Simulation summary

Within G0W0@ωB97X-D3(BJ)//ωB97X-D3(BJ), gaseous YEt2(OH) (name: diethyl(hydroxo)yttrium) (remark: not checked against measurements) is found to have a binding energy of occupied level 1, counted from the highest, with levels of like energy grouped of 7.9 eV, a binding energy of occupied level 2, counted from the highest, with levels of like energy grouped of 8.2 eV, a binding energy of occupied level 3, counted from the highest, with levels of like energy grouped of 10.9 eV, a binding energy of occupied level 4, counted from the highest, with levels of like energy grouped of 12.2 eV, a binding energy of occupied level 5, counted from the highest, with levels of like energy grouped of 12.8 eV and a binding energy of occupied level 6, counted from the highest, with levels of like energy grouped of 14.5 eV.
gaseous SbO (name: antimony monoxide) was studied in G0W0@ωB97X-D3(BJ)//ωB97X-D3(BJ) (remark: not checked against measurements), where its binding energy of occupied level 1, counted from the highest, with levels of like energy grouped equals 8.0 eV, its binding energy of occupied level 2, counted from the highest, with levels of like energy grouped equals 10.7 eV, its binding energy of occupied level 3, counted from the highest, with levels of like energy grouped equals 11.3 eV, its binding energy of occupied level 4, counted from the highest, with levels of like energy grouped equals 11.4 eV, its binding energy of occupied level 5, counted from the highest, with levels of like energy grouped equals 11.8 eV and its binding energy of occupied level 6, counted from the highest, with levels of like energy grouped equals 16.2 eV.
Within G0W0@ωB97X-D3(BJ)//ωB97X-D3(BJ), gaseous Sb(NH2)2 (name: diamidoantimony) (remark: not checked against measurements) is found to have a binding energy of occupied level 1, counted from the highest, with levels of like energy grouped of 7.0 eV, a binding energy of occupied level 2, counted from the highest, with levels of like energy grouped of 9.1 eV, a binding energy of occupied level 3, counted from the highest, with levels of like energy grouped of 9.5 eV, a binding energy of occupied level 4, counted from the highest, with levels of like energy grouped of 10.4 eV, a binding energy of occupied level 5, counted from the highest, with levels of like energy grouped of 10.9 eV and a binding energy of occupied level 6, counted from the highest, with levels of like energy grouped of 11.2 eV.
gaseous MgH(iPr) (name: hydrido(isopropyl)magnesium) was studied in G0W0@ωB97X-D3(BJ)//ωB97X-D3(BJ), where its binding energy of occupied level 1, counted from the highest, with levels of like energy grouped equals 8.4 eV.
gaseous TiCp(NMe2) (name: (cyclopentadienyl)(dimethylamido)titanium) was studied in G0W0@ωB97X-D3(BJ)//ωB97X-D3(BJ) (remark: not checked against measurements), where its binding energy of occupied level 1, counted from the highest, with levels of like energy grouped equals 5.8 eV, its binding energy of occupied level 2, counted from the highest, with levels of like energy grouped equals 6.5 eV, its binding energy of occupied level 3, counted from the highest, with levels of like energy grouped equals 7.9 eV, its binding energy of occupied level 4, counted from the highest, with levels of like energy grouped equals 8.8 eV, its binding energy of occupied level 5, counted from the highest, with levels of like energy grouped equals 8.9 eV and its binding energy of occupied level 6, counted from the highest, with levels of like energy grouped equals 10.5 eV.
gaseous Zn(NMe2) (name: (dimethylamido)zinc) was studied in G0W0@ωB97X-D3(BJ)//ωB97X-D3(BJ) (remark: not checked against measurements), where its binding energy of occupied level 1, counted from the highest, with levels of like energy grouped equals 7.7 eV, its binding energy of occupied level 2, counted from the highest, with levels of like energy grouped equals 7.8 eV, its binding energy of occupied level 3, counted from the highest, with levels of like energy grouped equals 8.0 eV, its binding energy of occupied level 4, counted from the highest, with levels of like energy grouped equals 11.1 eV, its binding energy of occupied level 5, counted from the highest, with levels of like energy grouped equals 11.6 eV and its binding energy of occupied level 6, counted from the highest, with levels of like energy grouped equals 12.8 eV.
gaseous Hf(CH2tBu)Cl3 (name: trichloro(neopentyl)hafnium) was studied in G0W0@ωB97X-D3(BJ)//ωB97X-D3(BJ) (remark: not checked against measurements), where its binding energy of occupied level 1, counted from the highest, with levels of like energy grouped equals 9.9 eV, its binding energy of occupied level 2, counted from the highest, with levels of like energy grouped equals 11.7 eV, its binding energy of occupied level 3, counted from the highest, with levels of like energy grouped equals 11.8 eV, its binding energy of occupied level 4, counted from the highest, with levels of like energy grouped equals 12.0 eV, its binding energy of occupied level 5, counted from the highest, with levels of like energy grouped equals 12.2 eV and its binding energy of occupied level 6, counted from the highest, with levels of like energy grouped equals 12.7 eV.
gaseous OF (name: oxygen monofluoride) was studied in G0W0@ωB97X-D3(BJ)//ωB97X-D3(BJ) (remark: not checked against measurements), where its binding energy of occupied level 1, counted from the highest, with levels of like energy grouped equals 13.0 eV, its binding energy of occupied level 2, counted from the highest, with levels of like energy grouped equals 13.7 eV, its binding energy of occupied level 3, counted from the highest, with levels of like energy grouped equals 15.0 eV, its binding energy of occupied level 4, counted from the highest, with levels of like energy grouped equals 17.8 eV, its binding energy of occupied level 5, counted from the highest, with levels of like energy grouped equals 18.9 eV and its binding energy of occupied level 6, counted from the highest, with levels of like energy grouped equals 19.6 eV.
Within G0W0@ωB97X-D3(BJ)//ωB97X-D3(BJ), gaseous NbF4(OiPr) (name: tetrafluoro(isopropoxo)niobium) (remark: not checked against measurements) is found to have a binding energy of occupied level 1, counted from the highest, with levels of like energy grouped of 12.3 eV, a binding energy of occupied level 2, counted from the highest, with levels of like energy grouped of 13.9 eV, a binding energy of occupied level 3, counted from the highest, with levels of like energy grouped of 13.9 eV, a binding energy of occupied level 4, counted from the highest, with levels of like energy grouped of 14.1 eV, a binding energy of occupied level 5, counted from the highest, with levels of like energy grouped of 14.5 eV and a binding energy of occupied level 6, counted from the highest, with levels of like energy grouped of 14.5 eV.
gaseous Mg(vinyl)2 (name: divinylmagnesium) was studied in G0W0@ωB97X-D3(BJ)//ωB97X-D3(BJ), where its binding energy of occupied level 1, counted from the highest, with levels of like energy grouped equals 9.3 eV.
Within G0W0@ωB97X-D3(BJ)//ωB97X-D3(BJ), gaseous WF (name: tungsten monofluoride) (remark: not checked against measurements) is found to have a binding energy of occupied level 1, counted from the highest, with levels of like energy grouped of 8.2 eV, a binding energy of occupied level 2, counted from the highest, with levels of like energy grouped of 8.7 eV, a binding energy of occupied level 3, counted from the highest, with levels of like energy grouped of 9.1 eV, a binding energy of occupied level 4, counted from the highest, with levels of like energy grouped of 13.8 eV, a binding energy of occupied level 5, counted from the highest, with levels of like energy grouped of 14.4 eV and a binding energy of occupied level 6, counted from the highest, with levels of like energy grouped of 14.8 eV.
gaseous BH2I (name: iodoborane) was studied in G0W0@ωB97X-D3(BJ)//ωB97X-D3(BJ), where its binding energy of occupied level 1, counted from the highest, with levels of like energy grouped equals 10.0 eV, its binding energy of occupied level 2, counted from the highest, with levels of like energy grouped equals 10.6 eV, its binding energy of occupied level 3, counted from the highest, with levels of like energy grouped equals 12.3 eV, its binding energy of occupied level 4, counted from the highest, with levels of like energy grouped equals 14.0 eV and its binding energy of occupied level 5, counted from the highest, with levels of like energy grouped equals 17.4 eV.
gaseous V(OiPr)2 (name: diisopropoxovanadium) was studied in G0W0@ωB97X-D3(BJ)//ωB97X-D3(BJ) (remark: not checked against measurements), where its binding energy of occupied level 1, counted from the highest, with levels of like energy grouped equals 7.3 eV, its binding energy of occupied level 2, counted from the highest, with levels of like energy grouped equals 7.9 eV, its binding energy of occupied level 3, counted from the highest, with levels of like energy grouped equals 10.0 eV, its binding energy of occupied level 4, counted from the highest, with levels of like energy grouped equals 10.5 eV, its binding energy of occupied level 5, counted from the highest, with levels of like energy grouped equals 12.8 eV and its binding energy of occupied level 6, counted from the highest, with levels of like energy grouped equals 12.9 eV.
Within G0W0@ωB97X-D3(BJ)//ωB97X-D3(BJ), gaseous CuCp2 (name: bis(cyclopentadienyl)copper) (remark: not checked against measurements) is found to have a binding energy of occupied level 1, counted from the highest, with levels of like energy grouped of 7.2 eV, a binding energy of occupied level 2, counted from the highest, with levels of like energy grouped of 7.4 eV, a binding energy of occupied level 3, counted from the highest, with levels of like energy grouped of 8.2 eV, a binding energy of occupied level 4, counted from the highest, with levels of like energy grouped of 8.9 eV, a binding energy of occupied level 5, counted from the highest, with levels of like energy grouped of 9.6 eV and a binding energy of occupied level 6, counted from the highest, with levels of like energy grouped of 10.3 eV.
Within G0W0@ωB97X-D3(BJ)//ωB97X-D3(BJ), gaseous SbClBr (name: bromochloroantimony) (remark: not checked against measurements) is found to have a binding energy of occupied level 1, counted from the highest, with levels of like energy grouped of 8.4 eV, a binding energy of occupied level 2, counted from the highest, with levels of like energy grouped of 10.8 eV, a binding energy of occupied level 3, counted from the highest, with levels of like energy grouped of 11.0 eV, a binding energy of occupied level 4, counted from the highest, with levels of like energy grouped of 11.0 eV, a binding energy of occupied level 5, counted from the highest, with levels of like energy grouped of 11.2 eV and a binding energy of occupied level 6, counted from the highest, with levels of like energy grouped of 11.4 eV.
Within G0W0@ωB97X-D3(BJ)//ωB97X-D3(BJ), gaseous SiCl4 (name: silicon tetrachloride) is found to have a binding energy of occupied level 1, counted from the highest, with levels of like energy grouped of 12.2 eV, a binding energy of occupied level 2, counted from the highest, with levels of like energy grouped of 13.0 eV, a binding energy of occupied level 3, counted from the highest, with levels of like energy grouped of 13.4 eV, a binding energy of occupied level 4, counted from the highest, with levels of like energy grouped of 15.4 eV and a binding energy of occupied level 5, counted from the highest, with levels of like energy grouped of 18.3 eV.
gaseous CoH(cod) (name: (1,5-cyclooctadiene)hydridocobalt) was studied in G0W0@ωB97X-D3(BJ)//ωB97X-D3(BJ) (remark: not checked against measurements; a ground state's spin is unsure), where its binding energy of occupied level 1, counted from the highest, with levels of like energy grouped equals 6.9 eV, its binding energy of occupied level 2, counted from the highest, with levels of like energy grouped equals 7.1 eV, its binding energy of occupied level 3, counted from the highest, with levels of like energy grouped equals 7.1 eV, its binding energy of occupied level 4, counted from the highest, with levels of like energy grouped equals 7.4 eV, its binding energy of occupied level 5, counted from the highest, with levels of like energy grouped equals 8.3 eV and its binding energy of occupied level 6, counted from the highest, with levels of like energy grouped equals 8.4 eV.
gaseous Cr(C6H6)(CO)3 (name: (benzene)tricarbonylchromium) was studied in G0W0@ωB97X-D3(BJ)//ωB97X-D3(BJ) (remark: not checked against measurements), where its binding energy of occupied level 1, counted from the highest, with levels of like energy grouped equals 7.2 eV, its binding energy of occupied level 2, counted from the highest, with levels of like energy grouped equals 7.2 eV, its binding energy of occupied level 3, counted from the highest, with levels of like energy grouped equals 10.9 eV, its binding energy of occupied level 4, counted from the highest, with levels of like energy grouped equals 13.1 eV, its binding energy of occupied level 5, counted from the highest, with levels of like energy grouped equals 13.3 eV and its binding energy of occupied level 6, counted from the highest, with levels of like energy grouped equals 14.6 eV.
gaseous Mo(CO)5(OH2) (name: aquapentacarbonylmolybdenum) was studied in G0W0@ωB97X-D3(BJ)//ωB97X-D3(BJ) (remark: not checked against measurements), where its binding energy of occupied level 1, counted from the highest, with levels of like energy grouped equals 7.6 eV, its binding energy of occupied level 2, counted from the highest, with levels of like energy grouped equals 8.0 eV, its binding energy of occupied level 3, counted from the highest, with levels of like energy grouped equals 13.5 eV, its binding energy of occupied level 4, counted from the highest, with levels of like energy grouped equals 13.6 eV, its binding energy of occupied level 5, counted from the highest, with levels of like energy grouped equals 14.6 eV and its binding energy of occupied level 6, counted from the highest, with levels of like energy grouped equals 15.0 eV.
Within G0W0@ωB97X-D3(BJ)//ωB97X-D3(BJ), gaseous CrMe (name: methylchromium) (remark: not checked against measurements) is found to have a binding energy of occupied level 1, counted from the highest, with levels of like energy grouped of 7.3 eV, a binding energy of occupied level 2, counted from the highest, with levels of like energy grouped of 8.3 eV, a binding energy of occupied level 3, counted from the highest, with levels of like energy grouped of 8.8 eV, a binding energy of occupied level 4, counted from the highest, with levels of like energy grouped of 9.2 eV, a binding energy of occupied level 5, counted from the highest, with levels of like energy grouped of 12.9 eV and a binding energy of occupied level 6, counted from the highest, with levels of like energy grouped of 20.7 eV.
gaseous IrFCl2 (name: dichlorofluoroiridium) was studied in G0W0@ωB97X-D3(BJ)//ωB97X-D3(BJ) (remark: not checked against measurements), where its binding energy of occupied level 1, counted from the highest, with levels of like energy grouped equals 9.9 eV, its binding energy of occupied level 2, counted from the highest, with levels of like energy grouped equals 10.2 eV, its binding energy of occupied level 3, counted from the highest, with levels of like energy grouped equals 10.5 eV, its binding energy of occupied level 4, counted from the highest, with levels of like energy grouped equals 10.6 eV, its binding energy of occupied level 5, counted from the highest, with levels of like energy grouped equals 10.9 eV and its binding energy of occupied level 6, counted from the highest, with levels of like energy grouped equals 10.9 eV.
Within G0W0@ωB97X-D3(BJ)//ωB97X-D3(BJ), gaseous ZnHPh (name: hydrido(phenyl)zinc) is found to have a binding energy of occupied level 1, counted from the highest, with levels of like energy grouped of 9.1 eV.
gaseous Hf(vinyl)(OMe)3 (name: trimethoxo(vinyl)hafnium) was studied in G0W0@ωB97X-D3(BJ)//ωB97X-D3(BJ) (remark: not checked against measurements), where its binding energy of occupied level 1, counted from the highest, with levels of like energy grouped equals 9.5 eV, its binding energy of occupied level 2, counted from the highest, with levels of like energy grouped equals 9.5 eV, its binding energy of occupied level 3, counted from the highest, with levels of like energy grouped equals 10.2 eV, its binding energy of occupied level 4, counted from the highest, with levels of like energy grouped equals 10.7 eV, its binding energy of occupied level 5, counted from the highest, with levels of like energy grouped equals 11.2 eV and its binding energy of occupied level 6, counted from the highest, with levels of like energy grouped equals 13.2 eV.
gaseous Ga(C5Me5)Me2 (name: dimethyl(pentamethylcyclopentadienyl)gallium) was studied in G0W0@ωB97X-D3(BJ)//ωB97X-D3(BJ), where its binding energy of occupied level 1, counted from the highest, with levels of like energy grouped equals 7.5 eV.